First-principles data

With binary-encounter-Bethe (BEB) theory on Hartree-Fock orbitals with an ωB97M-V threshold, we obtain for gaseous Hf(NEt2)4 (name: tetrakis(diethylamido)hafnium) (remark: not checked against measurements; Hartree-Fock's electronic state may differ from DFT's) an electron-impact ionisation rate coefficient for Maxwellian electrons at kT = 2 eV of 1.6e-15 m³/s, an electron-impact ionisation rate coefficient for Maxwellian electrons at kT = 3 eV of 1.1e-14 m³/s, an electron-impact ionisation rate coefficient for Maxwellian electrons at kT = 5 eV of 6.9e-14 m³/s and an electron-impact ionisation rate coefficient for Maxwellian electrons at kT = 10 eV of 3.6e-13 m³/s.
Calculations on an O vacancy in a sandwich of amorphous HfO2 between TiN(001) electrodes (2.0 Å from the outermost electrode layer at interface 1, site with 2 Hf + 1 Ti nearest neighbours, areal density 8.6×10¹³ cm⁻²) with LAK (remark: one site in one model; not checked against measurements) yield a defect formation energy at the electrode Fermi level, referenced to O2 molecules of 5.99 eV, an energy change on transferring O from this site to an interstitial site within the gate metal (negative if favorable) of 7.90 eV, a reaction energy for O scavenging from this site by an existing N vacancy in the electrode (negative = exothermic) of 1.48 eV and a segregation energy of this site's O to the nearer interface (negative = segregation favored) of 1.75 eV.
With DFT-HSE06, we obtain for a regular Si-Si bond with added H and NH2 near the interface of SiO2 on Si(001) (model 2) (1.9 angstroms inside the silicon from interface 1) (remark: one site in one model; a lower structure may be missing; not checked against measurements) a passivation reaction energy (negative if exothermic) exchanging atoms with H2 molecules and N2 molecules (Fermi level at mid-gap of Si) of -0.82 eV and a passivation reaction energy (negative if exothermic) from NH3 (Fermi level at mid-gap of Si) of 0.29 eV.
Calculations on a B–N defect pair (B_Ge–N_Ge) in germanium (at the measured lattice, charge 0, atom: Ge with 1 N at 1.96 Å and 3 Ge at 2.47 to 2.52 Å, 2.0 Å from the defect) with r2SCAN ΔSCF (remark: such values missed their lab check; one k-point can split like atoms by about 0.3 eV) yield a ΔEB(Ge 2p) relative to the perfect crystal of 0.47 eV, a Ge 2p BE shift due to initial-state effects, relative to the perfect lattice of 0.33 eV and a final-state contribution to the Ge 2p core-level shift relative to the perfect crystal of 0.14 eV.
Calculations on the reaction [C2H3O2]* + WF6 → F* + [C2H3O2]WF5* at a full inhibitor layer of acetic acid (bound by AcOH + OH* → C2H3O2* + H2O; 5.4 per nm²) on amorphous Al2O3 surface bearing 7.2 OH groups per nm² (surface cell area 1.11 nm²) with optB88-vdW//r2SCAN+rVV10 (remark: not checked against measurements; an unconfirmed saddle; one patch of a glass that a learned potential made; other bonds change too; the reference layer relaxed to a lower form; the slab has a lower form) yield an ETS relative to the separated reactants of 0.87 eV and an activation energy from the adsorbed state of 1.31 eV.
With ωB97M-V/C-PCM//B3LYP-D4, we obtain for the aqueous cleavage of the Ti-O bond of TiF3-OTi(OH)3 (a cluster model of TiO2) by acid hydrolysis with H3O⁺ (3 further explicit waters, etchant at 1 mol/L, hydrolysis) (remark: this method missed its lab check; probably too high, as the hydronium must stay beside the bond; includes the metal's uptake of water; the metal may hold too few waters; forms with a further bridge, which can be much lower, were left out) a G_rel of the reactant complex (RC) at 25 °C, with the infinitely separated reactants set to zero of -14.1 kJ mol⁻¹, a Gibbs energy of the activated complex for titanium–oxygen bond rupture minus that of the isolated reactants at 25 °C of 43.6 kJ mol⁻¹ and a G_rel of the product complex (25 °C, reference: infinitely separated reactants) of 49.7 kJ mol⁻¹.
With r2SCAN+rVV10//rev-vdW-DF2, we obtain for NbZn2 Laves phase (remark: not checked against measurements) a ΔfG at T = 200 °C within the harmonic approximation of -0.201 eV/atom, a ΔfG at T = 300 °C within the harmonic approximation of -0.192 eV/atom and a ΔfG at T = 400 °C within the harmonic approximation of -0.183 eV/atom.
Calculations on Al(CH3)Cl on the Al/Rh-terminated (110) surface of RhAl with RPBE//rev-vdW-DF2 (remark: the same calculation in rev-vdW-DF2 missed its lab check) yield an E_f (vs. Al(s), CH4(g), HCl(g), H2(g)) of -1.48 eV.
Calculations on interstitial O paired with Co substituting for Al in aluminum (Fm-3m, #225) (3.37 Å pair in a 108-site cell, 2 host atoms common to both first shells, O–Al coordination number 4) with DFT-r2SCAN yield a Co magnetic moment of 0.04 μ_B and an O magnetic moment of 0.00 μ_B.
With r2SCAN+rVV10, we obtain for (Mg, O)-codoped rock-salt Al0.75Sc0.25N with 2.08% of the cations replaced by Mg and 2.08% of the anions by O (no applied stress, one SQS realization with cell contents Al35Sc12MgN47O) an ECN of Al of 5.9, a mean interatomic distance from Al to its bonded neighbors of 2.055 angstrom, an ECN of Sc of 5.9, a mean interatomic distance from Sc to its bonded neighbors of 2.151 angstrom, an ECN of Mg of 5.9 and a mean interatomic distance from Mg to its bonded neighbors of 2.124 angstrom.
Calculations on N2O adsorbed on bare Mo(110) (coverage 0.89 per nm², intact) with r2SCAN+rVV10 (remark: a lower site may have been missed; at best metastable, as a reacted form is lower in r2SCAN+rVV10) yield a shortest adsorbate–surface N–Mo distance of 2.08 angstrom, a shortest adsorbate–surface O–Mo distance of 2.02 angstrom, a largest Δr(N–O) upon adsorption of 0.278 angstrom and a largest adsorption-induced change in N-N bond length of 0.239 angstrom.
With ωB97X-D3(BJ), we obtain for gaseous W(PF3)3⁻ (doublet, anion of: tris(trifluorophosphine)tungsten) a Hirshfeld charge on W of -0.27 e, a Hirshfeld charge on each trifluorophosphine ligand of -0.24 e, a Hirshfeld spin density on W of 0.92 and a Hirshfeld spin population on each trifluorophosphine ligand of 0.03.
With r2SCAN+rVV10, we obtain for 3-hexyne adsorbed on bare Pt(111) (1.07 nm² cell) (remark: its electronic state is in doubt) a shortest distance from the molecule's C to the surface's Pt of 2.01 angstrom, a largest adsorption-induced C–C bond stretch in the molecule of 16 % and a net Bader charge on the adsorbed molecule of 0.02 e.
Calculations on the boron–nitrogen neutral-atom pair in isolation (lowest electronic state identified) with scalar-relativistic r2SCAN yield a highest occupied molecular orbital energy at a separation of 0.6 Å of -5.41 eV, a highest occupied molecular orbital energy at a separation of 0.7 Å of -6.88 eV, a highest occupied molecular orbital energy at a separation of 0.8 Å of -7.05 eV, a highest occupied molecular orbital energy at a separation of 0.9 Å of -7.43 eV, a highest occupied molecular orbital energy at a separation of 1 Å of -8.09 eV and a highest occupied molecular orbital energy at a separation of 1.1 Å of -8.52 eV.
With DD-r2SCAN, we obtain for a F–H defect pair (F_i–H_i) in monoclinic hafnia (P21/c, #14) (spin magnetic moments of 1 and 0 μB in charge states -1 and -2, respectively, metastable in charge state -2) (remark: one charge is never the lowest (negative U); the pair isn't bound at some charges) a mass-weighted atomic displacement between the relaxed -1 and -2 charge states of 2.24 amu^½ Å and a maximum atomic displacement between charge states -1 and -2 of 0.13 angstrom.
Calculations on GaMe3 adsorbed on Si(111), with one H on each top Si atom (molecular adsorption, coverage 0.87 nm⁻²) with r2SCAN+rVV10 (remark: not checked against measurements) yield a ΔE_ads (negative means binding) of -0.37 eV.